First-principles data

Crystal; Space group; Case; Functional; Result
Al7ScN8; Cm; niobium incorporated on the aluminum sublattice (NbAl), ordered alloy, Wyckoff position 2a, coordinated by 4 N at an average distance of 1.91 Å; r²SCAN; "Bader charge of the Nb atom (defect charge +2) 2.41 e; Bader charge of the Nb atom (defect charge +1) 2.08 e; Bader charge of the Nb atom (defect charge 0) 1.74 e; Bader charge of the Nb atom (defect charge -1) 1.41 e; Bader charge of the Nb atom (defect charge -2) 1.03 e"
cubic Sc2O3; Ia-3; niobium incorporated on the scandium sublattice (NbSc), site 8a, first coordination shell 6 × O, average site–O distance 2.12 Å; r²SCAN; "Bader charge of the Nb atom (defect charge +2) 2.90 e; Bader charge of the Nb atom (defect charge +1) 2.50 e; Bader charge of the Nb atom (defect charge 0) 2.07 e; Bader charge of the Nb atom (defect charge -1) 1.66 e; Bader charge of the Nb atom (defect charge -2) 1.39 e"
zinc-blende BP; -; niobium incorporated on the boron sublattice (NbB); r²SCAN; "Bader charge of the Nb atom (defect charge +2) 1.40 e; Bader charge of the Nb atom (defect charge +1) 1.28 e; Bader charge of the Nb atom (defect charge 0) 1.09 e"
zinc-blende GaSb; -; niobium incorporated on the gallium sublattice (NbGa); r2SCAN+rVV10; Bader charge of the Nb atom (defect charge 0) 0.96 e